When substitutional La_Hf defect at the (010) 180° domain wall of Pca2_1 HfO2 (with the tetragonal pattern reversed and the polar layers in register, which is locally Pbca, at +1% biaxial strain across the polar axis, charge -1, defect at (0, 0, 0) of the non-polar parent's cell, one defect per 53 Å² of wall, wall moving with oxygen crossing the cation plane) is calculated with LDA on r²SCAN+rVV10 geometries (remark: not checked against measurements; uncorrected for its images' field, which can attract the wall), the barrier for the wall to step through the defect (easier direction) is 0.796 eV, the barrier for the wall to step through the defect (harder direction) is 0.881 eV, the highest overall climb for the wall to pass the defect (easier direction) is 0.971 eV and the highest overall climb for the wall to pass the defect (harder direction) is 1.047 eV.

When the band of the rock of CH3 bonded to C (mixed with the wag of CH2 bonded to C and Zn; the 2nd highest in wavenumber of 3 such; one mode per cell) at the reacting site after the step ZnEt2 → ZnEt* + Et* on clean Ir(111) surface (1.0 nm² cell) is calculated with r²SCAN+rVV10 (remark: not checked against measurements; noisy force constants; the product may have lower forms), the infrared intensity (per cell, field normal to the surface) is 49 km/mol.

We ran DD-r²SCAN on Cl_N in AlN (net spin 0 μB at charge 0 and 1 μB at charge -1) (remark: such values missed their lab check) and found that its vertical emission energy if radiative (electron capture at charge 0) is 0.07 eV, its vertical photoionization energy (electron release from charge -1) is 1.61 eV, its vertical emission energy if radiative (hole capture at charge -1) is 5.03 eV and its vertical photoionization energy (hole release from charge 0) is 6.58 eV.

We ran HSE06 at r²SCAN's lattice on Ga_Zr-Si_Zr in m-ZrO2 (charge -1, C1 symmetry, local vibrational mode: the 3rd highest of 3) (remark: its lab check passed, but had no case like this; may lie within the host's longitudinal optical band) and found that its harmonic wavenumber is 862 cm-1.